HfOF<sub>2</sub> (amorphous), reaction Hf(NMe2)* + F* + HNMe2(g) → Hf(NMe2)2* + HF(g) at a top Hf atom (originally bonded to 6 F), surface area of 1.39 nm² per cell; rev-vdW-DF2//r²SCAN+rVV10 (remark: not checked against measurements; one site of one small amorphous model); reaction energy for uptake of the ligand 0.72 eV
six-coordinate site of α-AlF<sub>3</sub>(01-12), reaction Al(py)* + pyridine(g) → Al(py)2* (py = pyridine) at a top Al atom (originally bonded to 6 F), surface area of 1.92 nm² per cell; RPBE//r²SCAN+rVV10 (remark: not checked against measurements; a state may be metastable); reaction energy for uptake of the ligand -0.30 eV
bare (110) surface of rutile SnO<sub>2</sub>, reaction Sn(OiPr)* + iPrOH(g) → Sn(OiPr)2* + H* (on O) at a top Sn atom (originally bonded to 5 O), surface area of 1.29 nm² per cell; rev-vdW-DF2//r²SCAN+rVV10 (remark: not checked against measurements; a state may be metastable; sensitive to the slab's thickness); reaction energy for uptake of the ligand -0.28 eV
β-ZrF<sub>4</sub>(100) carrying one extra ZrF<sub>4</sub> formula unit, reaction Zr* + CO(g) → Zr(CO)* at the added Zr atom (originally bonded to 6 F), surface area of 1.54 nm² per cell; RPBE//r²SCAN+rVV10 (remark: not checked against measurements); reaction energy for uptake of the ligand -0.13 eV
SrF<sub>2</sub>(111) surface, reaction Sr* + F* + NH3(g) → Sr(NH2)* + HF(g) at a top Sr atom (originally bonded to 7 F), surface area of 1.29 nm² per cell; RPBE//r²SCAN+rVV10 (remark: not checked against measurements); reaction energy for uptake of the ligand 2.05 eV
(100)-oriented NiO with a clean surface, reaction NiCl2* + pyridine(g) → NiCl2(py)* (py = pyridine) at a top Ni atom (originally bonded to 5 O), surface area of 1.38 nm² per cell; RPBE//r²SCAN+rVV10 (remark: not checked against measurements); reaction energy for uptake of the ligand -0.12 eV
HfF<sub>4</sub>(100) surface, reaction Hf* + en(g) → Hf(en)* (en = ethylenediamine) at a top Hf atom (originally bonded to 6 F), surface area of 1.52 nm² per cell; r²SCAN+rVV10 (remark: not checked against measurements); reaction energy for uptake of the ligand -2.99 eV
β-ZrF4(-111), reaction ZrH* + F* + H2(g) → ZrH2* + HF(g) at a top Zr atom (originally bonded to 6 F), 1.80 nm² cell; ωB97M-V//r²SCAN+rVV10 (remark: not checked against measurements); reaction energy for uptake of the ligand 2.14 eV
F-terminated α-Al<sub>2</sub>O<sub>3</sub>(0001) (10.2 F/nm²), reaction AlBr* + F* + SiBr4(g) → AlBr2* + SiFBr3(g) at a top Al atom (originally bonded to 3 F and 3 O), on a reconstructed surface, cell area 1.37 nm²; ωB97M-V//r²SCAN+rVV10 (remark: not checked against measurements; the surface has many rebuilt forms, and lower ones may exist); reaction energy for uptake of the ligand -0.08 eV
fluorinated bixbyite In<sub>2</sub>O<sub>3</sub>(111) with 3.4 F/nm², reaction In(OH)2* + F* + H2O(g) → In(OH)3* + HF(g) at a top In atom (originally bonded to 3 O and 3 F), surface area of 1.78 nm² per cell; ωB97M-V//r²SCAN+rVV10 (remark: not checked against measurements); reaction energy for uptake of the ligand 0.23 eV
fluorinated bixbyite Y<sub>2</sub>O<sub>3</sub>(111) with 3.1 F/nm², reaction Y* + F* + SiH4(g) → YH* + SiH3F(g) at a top Y atom (originally bonded to 3 O and 3 F), surface area of 1.94 nm² per cell; ωB97M-V//r²SCAN+rVV10 (remark: not checked against measurements); reaction energy for uptake of the ligand 1.28 eV
SnF4(001), reaction Sn(SCH3)3* + F* + CH3SH(g) → Sn(SCH3)4* + HF(g) at a top Sn atom (originally bonded to 6 F), 1.65 nm² cell; rev-vdW-DF2//r²SCAN+rVV10 (remark: not checked against measurements; a state may be metastable); reaction energy for uptake of the ligand -0.25 eV
bare rutile TiO2(110), reaction Ti(OiPr)* + iPrOH(g) → Ti(OiPr)2* + H* (on O) at a top Ti atom (originally bonded to 5 O), 1.15 nm² cell; r²SCAN+rVV10 (remark: not checked against measurements; a state may be metastable; sensitive to the slab's thickness); reaction energy for uptake of the ligand -0.10 eV
bare (110) surface of rutile GeO<sub>2</sub>, reaction Ge(HCOO)* + HCOOH(g) → Ge(HCOO)2* + H* (on O) at a top Ge atom (originally bonded to 5 O), surface area of 1.43 nm² per cell; r²SCAN+rVV10 (remark: not checked against measurements; a state may be metastable; sensitive to the slab's thickness); reaction energy for uptake of the ligand -0.16 eV
CdF2(111), reaction CdBr* + F* + SiBr4(g) → CdBr2* + SiFBr3(g) at a top Cd atom (originally bonded to 7 F), 1.50 nm² cell; rev-vdW-DF2//r²SCAN+rVV10 (remark: not checked against measurements); reaction energy for uptake of the ligand -1.39 eV
bare monoclinic ZrO2(-111), reaction Zr(dmae)2* + Hdmae(g) → Zr(dmae)3* + H* (on O) (dmae = 2-dimethylaminoethoxide) at a top Zr atom (originally bonded to 6 O), 1.33 nm² cell; ωB97M-V//r²SCAN+rVV10 (remark: not checked against measurements; a state may be metastable; crowded by its periodic images); reaction energy for uptake of the ligand -1.44 eV